Relaxed structures from a DFT study of these cases:
- an O dangling bond (backed by one Si) with added H near the interface of SiO2 on Si(111) (model 2)
- an O dangling bond (backed by one Si) near the interface of SiO2 on Si(111) (model 2)

They can include metastable forms and reference structures, such as a clean host or a free molecule. Learned potentials proposed many of the starting structures, and made any amorphous part.

A periodic cell (H5O84Si183, charge -1), relaxed in r2SCAN:
272
Lattice="11.5491 0 0 0 13.3358 0 0.6041 -0.0856 30.1759" pbc="T T T"
Si 0.061 0.017 0.823
Si 4.118 0.02 0.763
Si 2.226 3.267 0.773
Si 7.968 6.606 0.841
Si 4.105 6.677 0.781
Si 9.864 3.316 0.916
Si 0.231 6.852 0.88
Si 5.894 10.034 0.902
Si 6.055 3.304 0.967
Si 9.9 9.922 1.015
Si 1.99 9.969 0.966
Si 7.835 0.05 1.149
Si 2.141 5.555 1.477
Si 2.096 12.266 1.466
Si 0.256 2.22 1.617
Si 6.018 5.555 1.63
Si 9.898 5.572 1.618
Si 7.865 8.847 1.586
Si 3.988 8.88 1.626
Si 4.106 2.2 1.675
Si 9.782 12.182 1.714
Si 5.916 12.211 1.785
Si 7.957 2.269 1.858
Si 0.191 8.896 2.038
Si 2.131 5.539 3.905
Si 2.114 12.239 3.902
Si 0.228 2.214 3.994
Si 4.065 2.201 4.032
Si 5.979 5.561 3.994
Si 9.866 5.561 3.995
Si 4.034 8.881 4
Si 7.899 8.893 3.973
Si 5.937 12.214 4.111
Si 9.81 12.208 4.062
Si 7.914 2.241 4.167
Si 0.203 8.878 4.303
Si 2.132 1.088 4.799
Si 9.854 1.103 4.837
Si 0.226 4.437 4.784
Si 4.048 4.444 4.772
Si 7.916 4.487 4.833
Si 2.158 7.724 4.842
Si 5.973 7.783 4.788
Si 3.994 11.104 4.803
Si 7.882 11.09 4.829
Si 0.214 11.155 4.848
Si 5.97 1.105 4.872
Si 9.777 7.756 4.866
Si 4.047 4.436 7.15
Si 2.131 1.082 7.172
Si 5.967 1.095 7.215
Si 9.841 1.093 7.193
Si 0.219 4.425 7.153
Si 7.905 4.461 7.189
Si 2.145 7.74 7.191
Si 5.968 7.774 7.157
Si 9.797 7.754 7.213
Si 0.21 11.132 7.196
Si 4.024 11.102 7.167
Si 7.895 11.096 7.178
Si 5.959 9.996 7.949
Si 0.207 -0.004 8.008
Si 4.044 -0.023 7.997
Si 7.899 -0.02 7.972
Si 2.134 3.305 7.954
Si 5.973 3.328 7.957
Si 9.83 3.323 7.95
Si 0.199 6.644 7.953
Si 4.06 6.648 7.976
Si 7.869 6.666 8.005
Si 2.116 9.98 7.957
Si 9.825 9.995 7.957
Si 7.891 -0.029 10.333
Si 2.135 3.289 10.319
Si 5.974 3.314 10.319
Si 9.826 3.307 10.31
Si 11.751 6.64 10.309
Si 4.045 6.657 10.33
Si 2.124 9.989 10.308
Si 5.973 9.995 10.311
Si 9.828 9.991 10.315
Si 4.054 -0.028 10.366
Si 11.747 -0.022 10.359
Si 7.871 6.656 10.354
Si 4.064 2.201 11.144
Si 7.898 2.192 11.109
Si 11.744 2.197 11.123
Si 2.125 5.511 11.088
Si 5.941 5.526 11.12
Si 9.812 5.534 11.075
Si 4.048 8.898 11.1
Si 7.897 8.891 11.108
Si 11.753 8.871 11.084
Si 2.121 12.199 11.138
Si 9.808 12.205 11.136
Si 5.976 12.193 11.168
Si 2.121 5.491 13.439
Si 9.807 5.526 13.416
Si 11.768 8.871 13.431
Si 4.082 2.195 13.519
Si 7.904 2.183 13.473
Si 11.739 2.18 13.481
Si 5.914 5.521 13.465
Si 4.051 8.924 13.454
Si 7.911 8.881 13.465
Si 2.115 12.202 13.498
Si 9.794 12.2 13.5
Si 5.984 12.176 13.555
Si 2.156 7.727 14.149
Si 7.862 4.429 14.174
Si 11.716 4.406 14.206
Si 9.846 7.748 14.182
Si 5.958 7.764 14.172
Si 2.137 1.095 14.257
Si 6.006 1.065 14.332
Si 9.815 1.081 14.324
Si 11.72 11.09 14.251
Si 4.01 4.406 14.352
Si 4.018 11.131 14.37
Si 7.915 11.061 14.379
Si 11.68 4.389 16.543
Si 7.819 4.454 16.497
Si 2.203 7.688 16.467
Si 9.912 7.715 16.514
Si 5.969 7.778 16.494
Si 2.149 1.1 16.61
Si 11.706 11.08 16.603
Si 6.067 1.051 16.713
Si 9.803 1.073 16.716
Si 3.984 4.379 16.759
Si 7.951 10.99 16.781
Si 3.994 11.168 16.779
Si 7.917 6.692 17.204
Si 9.689 3.37 17.349
Si 11.844 6.592 17.274
Si 2.038 9.875 17.273
Si 11.79 -0.017 17.389
Si 5.982 3.304 17.411
Si 4.119 6.652 17.406
Si 5.917 9.957 17.377
Si 1.965 3.282 17.458
Si 9.911 9.83 17.523
Si 4.082 0.143 17.568
Si 7.949 13.198 17.606
O 7.898 6.78 18.838
H 6.106 3.358 18.898
O 1.686 9.517 18.858
O 11.893 0.053 19.036
O 9.436 3.617 18.967
O 4.258 6.832 19.048
O 1.642 3.208 19.081
O 4.175 0.619 19.164
Si 0.541 6.645 19.601
Si 5.571 9.762 19.666
Si 10.174 9.111 19.814
O 3.991 9.811 20.007
O 2.131 11.717 20.028
Si 8.248 13.275 19.995
O 9.083 1.294 20.14
O 10.973 7.718 20.072
O 1.968 7.162 20.188
Si 7.609 7.61 20.178
O 6.187 8.367 20.209
Si 2.415 10.13 20.173
O 11.855 5.172 20.263
Si 9.527 2.81 20.364
Si 0.831 3.635 20.424
O 8.684 8.805 20.381
Si 1.171 12.971 20.357
Si 3.487 6.692 20.465
O 6.273 10.988 20.453
O 9.125 12.1 20.71
Si 3.813 0.68 20.755
O 11.089 2.735 20.761
O 10.884 10.228 20.754
O 6.895 0.086 20.897
O 2.199 0.76 20.887
O 3.527 5.133 20.877
O 7.615 6.479 21.306
H 1.928 9.607 21.441
O 4.415 12.658 21.409
O 8.558 3.463 21.469
Si 10.421 11.574 21.526
Si 5.966 12.214 21.457
O 11.637 12.638 21.495
O 4.454 1.893 21.611
O 1.806 3.409 21.691
O 4.066 7.474 21.75
Si 2.829 4.536 22.216
O 1.868 5.687 22.873
Si 7.573 6.453 22.913
Si 4.885 2.549 23.044
O 6.5 2.701 23.02
Si 7.943 3.441 22.972
O 5.124 9.465 22.991
O 6.307 11.823 22.977
O 4.015 3.938 23.144
Si 4.799 7.884 23.127
O 10.168 11.258 23.081
O 7.647 4.947 23.444
O 6.177 7.091 23.394
O 8.876 7.253 23.402
O 11.065 4.503 23.612
O 9.073 2.797 23.95
Si 5.937 10.541 23.889
Si 0.661 5.611 23.962
O 11.406 7.022 24.215
O 7.332 9.873 24.342
O 4.507 1.699 24.364
O 3.86 7.601 24.418
O 11.625 2.136 24.546
Si 10.503 3.295 24.569
Si 10.656 11.502 24.609
Si 9.846 7.291 24.691
O 11.367 12.944 24.76
O 11.759 10.416 25.103
O 4.973 10.999 25.096
O 2.269 0.763 25.252
O 1.446 5.061 25.268
Si 0.646 0.873 25.365
O 9.514 8.715 25.387
Si 8.417 9.903 25.539
O 9.296 11.28 25.489
Si 3.698 1.391 25.741
O 9.423 6.113 25.699
Si 3.834 7.536 26.045
O 10.332 3.766 26.108
O 2.532 10.826 26.175
Si 4.106 10.543 26.391
O 2.338 7.146 26.528
Si 0.987 10.52 26.527
O 4.877 6.457 26.617
O 4.619 0.419 26.651
O 3.444 2.704 26.656
Si 1.541 5.748 26.732
O 4.277 8.964 26.651
O 11.883 0.996 26.947
Si 10.125 5.202 26.858
O 7.489 9.798 26.86
O 11.568 5.876 27.227
O 0.768 9.173 27.405
O 11.924 11.741 27.383
O 4.669 11.381 27.639
O 6.944 12.815 27.578
O 2.384 4.836 27.743
O 9.706 13.16 27.68
H 9.58 7.274 27.835
Si 5.32 12.854 27.805
Si 3.486 3.676 27.947
Si 11.314 13.15 27.893
Si 5.448 5.914 28.038
O 4.962 4.348 28.106
O 7.018 6.154 28.068
O 9.229 5.051 28.18
Si 8.356 12.629 28.387
Si 7.63 9.786 28.482
Si 8.502 6.663 28.652
O 8.621 11.066 28.765
H 9.846 3.733 28.992
O 8.033 8.342 28.974
Si 0.793 8.937 29.004
O 4.952 0.04 29.298
O 3.057 2.926 29.321
O 4.742 6.673 29.303
O 11.845 0.027 29.395
O 6.338 10.146 29.427
O 10.393 3.06 29.467
O 0.828 7.368 29.484
O 2.159 9.664 29.547
O 11.008 9.652 29.615
O 8.21 0.184 29.715
H 6.764 3.132 29.662

A periodic cell (H5O84Si183, charge -1), relaxed in r2SCAN:
272
Lattice="11.5491 0 0 0 13.3358 0 0.6041 -0.0856 30.1759" pbc="T T T"
Si 4.084 0.02 0.745
Si 0.02 0.026 0.815
Si 2.096 3.234 0.808
Si 4.003 6.66 0.832
Si 5.979 9.899 0.845
Si 9.8 3.343 0.918
Si 7.846 6.661 0.874
Si 0.17 6.886 0.884
Si 5.989 3.314 0.99
Si 2.047 9.965 0.967
Si 9.969 9.991 1.047
Si 7.797 0.085 1.094
Si 2.045 5.537 1.499
Si 2.064 12.272 1.451
Si 9.816 5.609 1.584
Si 4.021 8.874 1.647
Si 7.951 8.883 1.646
Si 5.907 12.151 1.647
Si 0.16 2.211 1.669
Si 4.036 2.201 1.662
Si 5.928 5.56 1.678
Si 9.739 12.226 1.724
Si 7.898 2.284 1.863
Si 0.23 8.919 2.051
Si 2.079 5.534 3.921
Si 2.087 12.238 3.89
Si 0.172 2.208 4.03
Si 4.019 2.2 4.021
Si 5.928 5.56 4.03
Si 9.813 5.57 3.978
Si 4.019 8.88 4.013
Si 7.899 8.88 4.015
Si 5.919 12.191 4.007
Si 9.782 12.219 4.067
Si 7.877 2.247 4.169
Si 0.194 8.881 4.315
Si 2.094 1.084 4.799
Si 5.934 1.081 4.825
Si 0.171 4.44 4.787
Si 3.998 4.436 4.784
Si 7.876 4.491 4.841
Si 5.953 7.784 4.807
Si 3.981 11.113 4.779
Si 7.852 11.096 4.816
Si 0.191 11.161 4.846
Si 9.806 1.102 4.863
Si 2.142 7.721 4.853
Si 9.774 7.751 4.885
Si 4.012 11.112 7.148
Si 2.106 1.082 7.171
Si 5.942 1.085 7.18
Si 9.811 1.095 7.21
Si 0.185 4.431 7.157
Si 4.017 4.434 7.157
Si 7.881 4.465 7.194
Si 2.132 7.74 7.198
Si 5.952 7.778 7.171
Si 9.788 7.753 7.228
Si 0.193 11.138 7.193
Si 7.871 11.102 7.167
Si 5.949 3.32 7.94
Si 2.105 9.987 7.944
Si 5.94 10.004 7.948
Si 9.806 10.002 7.949
Si 0.184 -0.001 8.011
Si 4.024 -0.019 7.99
Si 7.869 -0.019 7.972
Si 2.103 3.306 7.953
Si 9.803 3.327 7.959
Si 0.187 6.646 7.966
Si 4.045 6.647 7.984
Si 7.854 6.669 8.011
Si 7.874 -0.025 10.332
Si 2.118 3.294 10.319
Si 5.962 3.313 10.306
Si 9.812 3.312 10.316
Si 11.744 6.644 10.318
Si 4.035 6.66 10.335
Si 2.117 9.998 10.296
Si 5.962 10.004 10.308
Si 9.816 9.999 10.308
Si 4.043 -0.02 10.36
Si 11.734 -0.018 10.361
Si 7.861 6.661 10.358
Si 4.052 2.208 11.139
Si 7.884 2.196 11.108
Si 11.731 2.201 11.126
Si 2.116 5.514 11.094
Si 5.932 5.526 11.117
Si 9.803 5.538 11.077
Si 4.038 8.905 11.095
Si 7.887 8.899 11.104
Si 11.746 8.882 11.074
Si 2.112 12.205 11.133
Si 9.795 12.211 11.134
Si 5.962 12.199 11.169
Si 2.118 5.497 13.444
Si 9.805 5.53 13.414
Si 4.048 8.934 13.447
Si 11.769 8.883 13.42
Si 4.082 2.207 13.515
Si 7.899 2.19 13.471
Si 11.737 2.186 13.484
Si 5.912 5.525 13.464
Si 7.908 8.89 13.46
Si 2.116 12.21 13.493
Si 9.791 12.208 13.498
Si 5.98 12.185 13.553
Si 2.155 7.736 14.141
Si 2.141 1.104 14.249
Si 7.861 4.433 14.176
Si 11.712 4.412 14.21
Si 5.954 7.773 14.161
Si 9.849 7.755 14.164
Si 11.721 11.1 14.247
Si 6.004 1.073 14.332
Si 9.811 1.09 14.323
Si 4.01 4.416 14.358
Si 4.018 11.14 14.371
Si 7.911 11.07 14.374
Si 11.682 4.397 16.547
Si 7.824 4.462 16.499
Si 2.214 7.702 16.459
Si 9.927 7.718 16.49
Si 5.972 7.791 16.482
Si 2.168 1.111 16.601
Si 11.714 11.092 16.599
Si 6.077 1.063 16.713
Si 9.807 1.085 16.715
Si 3.989 4.395 16.768
Si 7.954 11 16.773
Si 4.003 11.183 16.781
Si 7.926 6.707 17.175
Si 11.861 6.603 17.267
Si 2.05 9.888 17.268
Si 11.805 0.003 17.371
Si 5.988 3.315 17.415
Si 9.691 3.379 17.364
Si 4.128 6.672 17.413
Si 5.924 9.966 17.377
Si 1.971 3.29 17.452
Si 9.915 9.832 17.492
Si 4.098 0.159 17.579
Si 7.958 13.205 17.609
O 7.911 6.813 18.806
H 6.114 3.366 18.902
O 1.714 9.522 18.854
O 0.384 0.103 19.014
O 9.436 3.615 18.984
O 1.644 3.205 19.074
O 4.267 6.878 19.054
O 4.21 0.644 19.174
Si 0.566 6.657 19.596
Si 5.588 9.774 19.67
Si 10.19 9.109 19.771
O 4.011 9.824 20.023
O 2.169 11.748 19.976
Si 8.271 13.27 19.999
O 9.121 1.28 20.138
O 10.982 7.717 20.053
O 1.983 7.179 20.205
Si 7.627 7.624 20.155
O 6.205 8.38 20.215
Si 2.435 10.161 20.161
O 11.877 5.182 20.253
Si 1.213 13.001 20.326
Si 9.54 2.802 20.378
Si 0.846 3.643 20.418
O 8.706 8.816 20.365
Si 3.51 6.724 20.479
O 6.296 10.993 20.461
O 10.935 10.244 20.657
O 9.151 12.089 20.7
Si 3.851 0.695 20.768
O 11.102 2.754 20.778
O 6.929 0.084 20.919
O 2.236 0.778 20.888
O 3.57 5.156 20.863
O 7.63 6.463 21.256
H 1.936 9.667 21.437
O 4.443 12.665 21.412
O 11.67 12.653 21.447
O 8.562 3.42 21.496
Si 10.477 11.566 21.469
Si 5.992 12.214 21.473
O 4.492 1.895 21.649
O 1.839 3.424 21.674
O 4.078 7.492 21.785
Si 2.862 4.552 22.192
O 1.9 5.711 22.828
Si 7.621 6.481 22.862
Si 7.961 3.463 23.004
O 10.296 11.19 23.013
O 6.321 11.82 22.993
Si 4.892 2.569 23.085
O 6.508 2.743 23.098
O 4.031 3.965 23.144
O 5.137 9.465 23.072
Si 4.836 7.878 23.161
O 8.916 7.337 23.281
O 7.723 4.991 23.432
O 6.232 7.106 23.364
O 11.081 4.57 23.605
Si 0.69 5.679 23.907
Si 5.975 10.553 23.939
O 9.093 2.855 24.006
O 11.449 7.101 24.096
O 4.468 1.744 24.41
O 7.373 9.908 24.398
O 3.959 7.518 24.482
Si 10.757 11.544 24.527
O 11.642 2.247 24.623
Si 10.517 3.394 24.598
Si 9.901 7.43 24.551
O 11.371 13.029 24.623
O 11.891 10.518 25.084
O 2.22 0.707 25.204
O 1.463 5.189 25.24
O 9.674 8.87 25.215
O 5.037 11.027 25.158
Si 0.611 0.904 25.348
O 9.385 11.4 25.371
Si 8.55 10.011 25.507
O 9.405 6.324 25.615
Si 3.615 1.355 25.741
O 10.328 3.971 26.113
Si 3.973 7.492 26.113
O 2.642 10.767 26.262
Si 4.221 10.51 26.463
Si 1.069 10.552 26.535
O 4.53 0.385 26.65
O 2.476 7.148 26.638
O 3.196 2.613 26.675
Si 10.146 5.456 26.749
Si 1.528 5.843 26.716
O 4.965 6.365 26.715
O 4.449 8.926 26.667
O 11.796 0.989 26.921
O 7.85 9.956 26.925
O 11.553 6.174 27.107
O 0.789 9.209 27.412
O 12.022 11.783 27.379
O 6.921 12.97 27.566
O 2.103 4.763 27.749
O 4.783 11.353 27.714
O 9.687 13.019 27.691
Si 5.314 12.887 27.806
Si 11.284 13.129 27.89
Si 3.152 3.558 27.978
O 7.861 7.785 27.985
O 9.292 5.431 28.108
O 4.616 4.198 28.189
Si 5.244 5.687 28.164
O 6.799 5.447 28.446
Si 8.284 12.642 28.429
Si 7.974 9.477 28.506
Si 8.094 6.398 28.722
H 9.843 3.74 28.966
Si 0.861 8.992 29.015
O 8.318 11.159 29.006
O 4.891 0.089 29.282
O 4.599 6.598 29.347
H 9.169 9.084 29.268
O 11.809 0.06 29.39
O 2.712 2.824 29.35
O 6.566 9.464 29.418
O 10.395 3.111 29.451
O 0.765 7.422 29.494
O 2.287 9.604 29.537
O 8.25 0.349 29.677
H 6.704 3.13 29.689
O 11.19 9.846 29.676

A periodic cell (H5O84Si183, charge -1), relaxed in r2SCAN:
272
Lattice="11.5491 0 0 0 13.3358 0 0.6041 -0.0856 30.1759" pbc="T T T"
Si 0.02 0.022 0.846
Si 4.092 0.011 0.753
Si 2.106 3.231 0.812
Si 3.962 6.644 0.839
Si 7.832 6.638 0.777
Si 9.78 3.363 0.923
Si 0.144 6.856 0.9
Si 5.966 9.906 0.854
Si 5.98 3.313 0.98
Si 1.994 9.963 0.968
Si 7.812 0.053 1.138
Si 9.916 9.942 1.054
Si 2.023 5.524 1.531
Si 2.063 12.266 1.46
Si 5.93 5.565 1.64
Si 9.772 5.62 1.605
Si 3.988 8.871 1.618
Si 0.148 2.221 1.657
Si 4.038 2.192 1.669
Si 7.907 8.817 1.653
Si 5.902 12.146 1.684
Si 9.75 12.189 1.746
Si 7.887 2.274 1.856
Si 0.196 8.896 2.059
Si 2.064 5.521 3.942
Si 2.083 12.235 3.9
Si 0.164 2.211 4.025
Si 4.013 2.194 4.028
Si 5.914 5.552 4
Si 9.8 5.564 3.988
Si 4.01 8.877 3.997
Si 7.878 8.879 4.018
Si 5.913 12.185 4.039
Si 9.779 12.207 4.087
Si 7.868 2.24 4.166
Si 0.178 8.873 4.323
Si 2.084 1.084 4.801
Si 5.927 1.08 4.837
Si 0.154 4.435 4.804
Si 3.994 4.432 4.788
Si 7.858 4.487 4.837
Si 2.133 7.717 4.85
Si 5.937 7.771 4.8
Si 3.971 11.103 4.788
Si 7.847 11.087 4.833
Si 9.8 1.099 4.862
Si 9.755 7.746 4.89
Si 0.188 11.152 4.857
Si 2.097 1.077 7.175
Si 5.935 1.079 7.191
Si 9.804 1.09 7.212
Si 0.175 4.422 7.169
Si 4.009 4.426 7.161
Si 7.868 4.456 7.192
Si 2.124 7.736 7.198
Si 9.775 7.748 7.232
Si 5.939 7.77 7.168
Si 0.187 11.13 7.204
Si 4.003 11.103 7.157
Si 7.864 11.095 7.182
Si 5.94 3.314 7.95
Si 0.176 -0.006 8.017
Si 2.096 3.3 7.962
Si 9.79 3.321 7.965
Si 0.177 6.641 7.966
Si 4.035 6.64 7.986
Si 7.842 6.661 8.012
Si 2.098 9.979 7.955
Si 5.932 9.993 7.954
Si 9.8 9.995 7.959
Si 4.016 13.309 7.995
Si 7.863 13.311 7.98
Si 2.112 3.286 10.327
Si 5.954 3.305 10.315
Si 9.803 3.306 10.322
Si 11.736 6.639 10.32
Si 4.028 6.653 10.339
Si 2.11 9.99 10.306
Si 5.955 9.995 10.315
Si 9.811 9.992 10.318
Si 7.868 13.304 10.34
Si 4.036 -0.029 10.366
Si 11.727 -0.023 10.367
Si 7.853 6.654 10.361
Si 4.045 2.199 11.147
Si 7.877 2.189 11.117
Si 11.723 2.196 11.132
Si 2.108 5.508 11.098
Si 5.925 5.519 11.122
Si 9.796 5.534 11.082
Si 4.031 8.897 11.102
Si 7.882 8.891 11.111
Si 11.74 8.874 11.083
Si 2.105 12.198 11.141
Si 9.789 12.204 11.142
Si 5.957 12.191 11.176
Si 2.113 5.49 13.448
Si 9.8 5.526 13.421
Si 11.765 8.876 13.43
Si 4.076 2.197 13.523
Si 7.895 2.181 13.479
Si 11.73 2.18 13.49
Si 5.909 5.518 13.468
Si 4.042 8.927 13.454
Si 7.906 8.883 13.467
Si 2.109 12.202 13.501
Si 9.786 12.201 13.508
Si 5.976 12.176 13.562
Si 7.858 4.426 14.18
Si 11.707 4.407 14.215
Si 2.151 7.729 14.151
Si 5.95 7.766 14.163
Si 9.846 7.75 14.179
Si 2.132 1.095 14.257
Si 5.999 1.065 14.339
Si 9.807 1.083 14.333
Si 11.715 11.092 14.258
Si 4.006 4.408 14.359
Si 4.012 11.133 14.378
Si 7.909 11.062 14.385
Si 7.824 4.453 16.503
Si 2.211 7.694 16.469
Si 9.926 7.717 16.509
Si 5.971 7.785 16.482
Si 2.159 1.102 16.609
Si 11.682 4.392 16.553
Si 11.71 11.083 16.612
Si 6.074 1.055 16.721
Si 9.807 1.078 16.726
Si 3.989 4.387 16.767
Si 7.955 10.992 16.789
Si 3.998 11.175 16.788
Si 7.924 6.698 17.176
Si 11.858 6.595 17.282
Si 2.045 9.879 17.28
Si 11.8 -0.009 17.391
Si 5.986 3.308 17.419
Si 9.693 3.373 17.37
Si 4.13 6.663 17.412
Si 5.92 9.958 17.38
Si 1.972 3.284 17.454
Si 9.917 9.827 17.526
Si 4.091 0.153 17.579
Si 7.957 13.2 17.617
O 7.902 6.797 18.807
H 6.109 3.362 18.906
O 1.704 9.513 18.866
O 11.917 0.076 19.037
O 9.444 3.612 18.992
O 1.654 3.201 19.076
O 4.281 6.865 19.052
O 4.192 0.643 19.172
Si 0.574 6.648 19.61
Si 5.583 9.763 19.671
Si 10.19 9.1 19.814
O 4.007 9.811 20.029
O 2.152 11.727 20.009
Si 8.268 13.272 20.007
O 11.002 7.716 20.08
O 9.111 1.284 20.158
O 2.001 7.16 20.207
Si 7.617 7.602 20.157
O 6.203 8.371 20.218
Si 2.43 10.14 20.176
O 11.886 5.172 20.268
Si 9.552 2.801 20.386
Si 0.859 3.633 20.424
O 8.703 8.783 20.384
Si 1.198 12.982 20.352
Si 3.527 6.7 20.476
O 6.294 10.982 20.462
O 10.902 10.224 20.744
O 9.143 12.095 20.722
Si 3.839 0.686 20.766
O 11.117 2.737 20.776
O 3.589 5.129 20.849
O 6.914 0.081 20.911
O 2.225 0.765 20.899
O 7.606 6.434 21.251
H 1.936 9.632 21.448
O 4.428 12.648 21.396
O 8.596 3.436 21.513
Si 10.451 11.57 21.52
Si 5.979 12.21 21.461
O 11.662 12.639 21.484
O 4.499 1.875 21.648
O 1.856 3.406 21.676
O 4.103 7.456 21.786
Si 2.889 4.53 22.184
O 1.934 5.695 22.816
Si 7.632 6.468 22.857
Si 7.982 3.461 23.016
O 6.295 11.828 22.987
Si 4.921 2.55 23.077
O 6.538 2.717 23.085
O 4.061 3.946 23.136
O 5.099 9.466 23.06
O 10.231 11.248 23.077
O 8.959 7.294 23.24
Si 4.85 7.868 23.159
O 7.701 4.982 23.443
O 6.272 7.146 23.371
O 11.123 4.555 23.625
Si 0.731 5.673 23.901
Si 5.946 10.553 23.916
O 9.118 2.865 24.023
O 11.498 7.108 24.056
O 7.36 9.901 24.331
O 4.51 1.724 24.405
Si 9.941 7.389 24.513
O 3.989 7.495 24.485
O 11.667 2.22 24.627
Si 10.551 3.383 24.619
Si 10.71 11.54 24.6
O 11.348 13.014 24.735
O 11.847 10.497 25.114
O 2.268 0.698 25.211
O 1.516 5.191 25.23
O 9.627 8.809 25.206
O 5.027 11.024 25.152
Si 0.657 0.899 25.376
O 9.511 6.243 25.547
Si 8.493 9.936 25.478
O 9.343 11.328 25.466
Si 3.673 1.342 25.746
O 10.379 3.927 26.147
Si 3.996 7.485 26.116
O 2.619 10.731 26.258
Si 4.203 10.499 26.451
O 4.613 0.373 26.644
O 2.493 7.164 26.628
Si 1.046 10.527 26.557
O 3.289 2.599 26.692
Si 1.583 5.833 26.711
O 4.986 6.377 26.747
O 4.469 8.926 26.66
Si 10.197 5.429 26.757
O 7.654 9.782 26.845
O 11.916 1.01 26.963
O 11.61 6.137 27.114
H 7.745 7.088 27.122
O 0.743 9.186 27.421
O 12.018 11.774 27.402
O 6.969 12.828 27.593
O 9.739 13.139 27.645
O 2.207 4.765 27.725
O 4.755 11.342 27.708
Si 5.344 12.849 27.815
Si 11.343 13.157 27.9
Si 3.254 3.567 27.983
O 9.325 5.501 28.098
O 4.722 4.206 28.199
Si 5.257 5.742 28.224
Si 7.941 9.672 28.44
Si 8.391 12.64 28.384
Si 8.168 6.679 28.494
O 6.781 5.719 28.673
O 8.767 8.326 28.737
O 8.659 11.091 28.815
H 9.825 3.887 29.015
Si 0.787 8.955 29.025
O 4.944 0.065 29.288
O 11.81 0.052 29.417
O 2.781 2.843 29.351
O 4.441 6.591 29.355
O 6.588 9.674 29.365
O 10.324 3.178 29.454
O 0.758 7.388 29.509
O 2.189 9.627 29.547
O 8.28 0.22 29.697
H 6.698 3.108 29.68
O 11.067 9.754 29.662
